Computed values

GGA-PBEsol predicts that a (100) slab of Zn₃Sb₂ (zinc antimonide) (P1̄, #2) (16.9 Å slab) has an ionization potential of 4.42 eV. GAM predicts that the (100) surface of BiInSe3 (Pnma) (9.8 Å film) has an ionization potential of 5.89 eV. GGA-PBEsol predicts that the (101) surface of PdS (P42/mmc) (12.1 Å film) has an ionization potential of 5.51 eV. HSE gives a sheet of PtSSe (remark: doubtful) an ionization potential of 6.27 eV. HSEsol predicts that a (010) slab of MnBiSe₂Br (Pnma, #62) (8.0 Å slab) (remark: not the ground state) has an ionization potential of 5.98 eV. r²SCAN gives a (112̄0) slab of SrAl₂As₂ (strontium aluminum arsenide) (P6₃/mmc, #194) (8.0 Å slab) an ionization potential of 3.59 eV. HSE predicts that a (100) slab of Cs₂TeCl₄Br₂ (I4/mmm, #139) (3.8 Å slab) has an ionization potential of 6.72 eV. Measurements on GaP (F-43m) find an ionisation energy of 5.86 eV. HSE predicts that a (001) slab of GaP (gallium phosphide) (P4₂/mnm, #136) (3.8 Å slab) has an ionization potential of 6.37 eV. DFT-LDA predicts that the (11-20) surface of Cd2Hg2SSe3 (P3m1) (8.6 Å film) has an ionization potential of 5.96 eV. GGA-PBEsol predicts that a (110) slab of Pb₄SnSeTe₄ (I4mm, #107) (9.5 Å slab) has an ionization potential of 4.37 eV. GGA-PBEsol gives a (001) slab of RbLiBr₂ (rubidium lithium bromide) (Immm, #71) (7.7 Å slab) an ionization potential of 6.20 eV. vdW-DF-cx predicts that an isolated sheet of AlGeTe₃ (P3̄1m, #162) (1-layer slab) has an ionization potential of 5.36 eV.